First-principles data

Ba2PdF6 (space group Cmce), Ba 3d5/2 core level; HSE06; binding energy relative to the valence band maximum: 773.80 eV
Ag₃Bi₃SnSe₈ (space group R-3m), negative charge carriers (e⁻); HSE06 + spin-orbit coupling; thermoelectric power (TEP) at 900 K with doping of 1e+18 per cubic centimetre: 54 μV/K; thermoelectric power (TEP) at 900 K with doping of 1e+19 per cubic centimetre: -142 μV/K; thermoelectric power (TEP) at 900 K with doping of 1e+20 per cubic centimetre: -236 μV/K; thermoelectric power (TEP) at 900 K with doping of 1e+21 per cubic centimetre: -84 μV/K
SrBPO₅ (space group P3₁21), absolute temperature 300 K; r2SCAN; phonon frequency below which 50% of the heat is carried for a grain size of 100 nm: 182 1/cm; phonon frequency below which 90% of the heat is carried for a grain size of 100 nm: 678 1/cm
Mg₂HfO₄ (space group Fd-3m); r2SCAN; volume per atom: 11.4 A^3/atom
ZrSe₂S (space group P2₁/m); r2SCAN+rVV10; square root of the per-axis mean-square displacement (MSD) of Zr at 0 K: 0.036 Å; square root of the per-axis mean-square displacement (MSD) of Se at 0 K: 0.042 Å; square root of the per-axis mean-square displacement (MSD) of S at 0 K: 0.054 Å
CsCrP2O7 (space group P21/c); r2SCAN+U and HSE06; static k value: 6.4
Ba2VO(PO4)2 (space group C2/c), Ba 3d core level, reference: barium, in space group 229; r2SCAN; binding energy relative to the valence band maximum: 779.96 eV; chemical shift of the core level: -0.54 eV; initial-state contribution to the binding energy shift: -2.93 eV; screening contribution to ΔE_B: 2.39 eV
SrBiO₂(NO₃) (space group Cm); r2SCAN (remark: signs depend on the cell's orientation); ionic Pockels coefficient r21: -2.78 pm/V; ionic Pockels coefficient r42: 0.27 pm/V; ionic Pockels coefficient r33: -1.14 pm/V; ionic Pockels coefficient r23: -0.18 pm/V; ionic Pockels coefficient r62: -0.15 pm/V; ionic Pockels coefficient r13: 0.29 pm/V